First-principles data

HSE06 on r2SCAN geometries predicts that a Ga atom (bonded to 5 O; 3.93 Å from the defect) at an O vacancy (charge +2; the missing O was bonded to 2 In and 1 Ga; nearest metals In at 2.4 Å, In at 2.5 Å, Ga at 2.9 Å, Ga at 3.0 Å and Zn at 3.1 Å) in low-density non-crystalline InGaZnO4 (mass density 5.53 g/cm³) (remark: such values missed their lab check; a learned potential made the glass) has a quadrupole coupling C_Q of ⁷¹Ga of 20.6 MHz.
HSE06 on r2SCAN geometries predicts that an O vacancy holding one H (charge 0; as H on metal; the missing O was bonded to 1 Ga and 3 Zn; nearest metals Zn at 2.0 Å, Zn at 2.0 Å, Ga at 2.0 Å, Zn at 2.1 Å and Zn at 3.6 Å) in a-GaZnO (Ga:Zn = 1:1) (remark: not checked against measurements; a learned potential made the glass; this form is never the stable one in HSE06) has a standard deviation of the whole ESR pattern from In, Ga and H hyperfine splittings of 80.9 mT, a standard deviation of the whole ESR pattern from In, Ga and H hyperfine splittings (without the nucleus that adds most) of 4.5 mT and a participation ratio of the spin (as a share of a cell of about 160 atoms) of 0.038.
r2SCAN+rVV10 predicts that HfI4 adsorbed on a full inhibitor layer of ethanol (bound by EtOH + OH* → C2H5O* + H2O; 5.9 per nm²), less one molecule per cell, on amorphous HfO2 surface with an OH density of 6.7 nm⁻² (surface cell area 1.19 nm²) (remark: one patch of a glass that a learned potential made) has a shortest distance from the molecule's I to the surface's Hf of 4.04 Å, a height of the precursor's Hf above the undisturbed layer's top heavy atom of 0.0 Å and a net Bader charge of the adsorbed molecule of 0.06 e.
r2SCAN on r2SCAN+rVV10 geometries predicts that one triplet O2 molecule in regular-density glassy SiO2 (structure created by bond switching) (permeation bottleneck of one glass cell, within a ring comprising 7 silicon and 7 oxygen atoms, nearest atom of the undisturbed matrix 2.46 Å from the centre, shortest contact 2.52 Å, O to O) (remark: the same calculation in r2SCAN+rVV10 missed its lab check on average over such films; the glass is a bond-switching model; the search can miss sites where the gas takes an electron or reacts; a structure isn't fully relaxed) has a barrier to diffusion (highest point of the easiest path through the glass, relative to the lowest site) of 0.75 eV.
rev-vdW-DF2 predicts that hydrogen adatom on iodine-precovered ruthenium (0001) (5.9 × 10¹⁴ I atoms/cm²) (supercell area of 1.02 nm²) has a net Bader charge on the adsorbate of -0.24 e, a work function change on adsorption of 0.03 eV and a highest harmonic wavenumber of the adsorbate of 1240 cm-1.
RPBE at r2SCAN's lattice predicts that C on Al's site next to C on O's site in α-Al2O3 in R-3c (charge -1, C1 symmetry, local vibrational mode: the highest of 3, shared by the defect's C and C) (remark: its lab check passed, but had no case like this) has a harmonic wavenumber of 1566 cm-1.
r2SCAN with HSE06 band edges predicts that an Al atom occupying a Si lattice site in beta-trisilicon tetranitride (remark: this method missed its lab check on levels) has a zero phonon line (electron capture at charge 0) of 4.89 eV, a relaxation energy (electron capture at charge 0) of 0.58 eV, a mean phonon energy (electron capture at charge 0) of 91 meV, a lower bound on the Huang Rhys factor (electron capture at charge 0) of 6.4, a classical barrier to nonradiative capture (electron capture at charge 0) of 8.03 eV and an emission width at 300 K (electron capture at charge 0) of 0.56 eV.
transition-state theory on rev-vdW-DF2//r2SCAN+rVV10 gives the reaction Si-H* + Mo(MeCp)(CO)2(NO) → Si-Mo(CO)2(NO)* + MeCpH (Mo(MeCp)(CO)2(NO) = dicarbonyl(methylcyclopentadienyl)(nitrosyl)molybdenum) on Si(100)-(2×1), with one H on each dimer atom (1.18 nm² cell, gas at 10 Pa) (remark: this method missed its lab check on sticking probabilities; with estimated vibrations) a log10 of the rate constant of the reaction from the adsorbed state in s⁻¹ (250 °C) of -6.6.
detailed balance with unit sticking on optB88-vdW//rev-vdW-DF2 gives TiBr4* on TiSi2(131) (C54 phase, Si/Ti termination, cell with a < b < c) (remark: the same calculation in rev-vdW-DF2 missed its lab check on binding energies; some starts fell apart, so it may be short-lived) a log10 of the desorption rate constant in s⁻¹ (200 °C) of -19.2, a log10 of the desorption rate constant in s⁻¹ (300 °C) of -12.9 and a log10 of the desorption rate constant in s⁻¹ (400 °C) of -8.4.
PBE0-D3(BJ)//ωB97X-D3(BJ) predicts that the gas-phase ion-pair formation e⁻ + Hf(NMe2)2 → Hf(NMe2)⁺ + NMe2⁻ + e⁻ (remark: not checked against measurements) has a thermochemical threshold energy at 0 K of 9.32 eV.
r2SCAN meta-GGA predicts that a Sc atom occupying an In lattice site in c-indium sesquioxide (In site with C2 symmetry, neutral charge state) has an on-site force constant of Sc (softest direction) of 13.2 eV/Å², an on-site force constant of Sc (intermediate direction) of 15.3 eV/Å² and an on-site force constant of Sc (stiffest direction) of 16.0 eV/Å².
optB88-vdW//rev-vdW-DF2 gives the reaction Ti(CH3)Cl3(g) + 5 Al(CH3)2Cl(g) + 7/2 H2(g) → TiAl(s) + 4 Al(CH3)Cl2(g) + 7 CH4(g) (remark: this method missed its lab check, putting depositions too far uphill) an electronic reaction energy of -4.43 eV, a reaction free energy with each gas at 1 bar (200 °C) of -4.01 eV, a reaction free energy with each gas at 1 bar (300 °C) of -4.04 eV and a reaction free energy with each gas at 1 bar (400 °C) of -4.05 eV.
RPBE//r2SCAN+rVV10 gives a full inhibitor layer of 1,2-ethanedithiol (bound by ethanedithiol → C2H5S2* + ½ H2) on bare Cu(111) slab (1.48 nm² supercell, coverage of 6.1 molecules/nm²) (remark: r2SCAN+rVV10 missed its lab check on layers' densities and losses) a mean reaction energy per molecule of -0.06 eV and a reaction energy of putting back the most weakly held molecule of 0.33 eV.
LC-ωPBE-D3(BJ)/SMD//B3LYP-D4 with no outer waters predicts that the ligand substitution [Cu(HO2)(H2O)4]⁺ + HO2⁻ → [Cu(HO2)2(H2O)3] + H2O in aqueous solution (ligand, in any protonation state: peroxide) (remark: the same calculation in ωB97M-V/SMD missed its lab check; the method's mean absolute error on like measurements is 8.8 log units) has a log10 of the binding constant at 25 °C of 11.7.
r2SCAN+rVV10//rev-vdW-DF2 gives *Ta(CH3)3Cl + *Al(CH3)2Cl2 → *Ta(CH3)4Cl + *Al(CH3)Cl2 on Al-terminated Al3Ta(110) (remark: the same calculation in rev-vdW-DF2 missed its lab check; the saddle is only one stage's, and another may be higher; DFT didn't follow the whole path) an activation barrier from the separately adsorbed reactants of 1.93 eV.
HSE06 hybrid DFT predicts that a Zn atom occupying a Cu lattice site in cuprite dicopper oxide (lowest-energy structure taken separately for each charge) (remark: the supercell may bias an open shell's anisotropy; not checked against measurements) has a lowest principal value of the elastic dipole (positive if it expands the crystal) (charge 0) of 2.0 eV, a middle principal value of the elastic dipole (positive if it expands the crystal) (charge 0) of 2.7 eV and a highest principal value of the elastic dipole (positive if it expands the crystal) (charge 0) of 3.2 eV.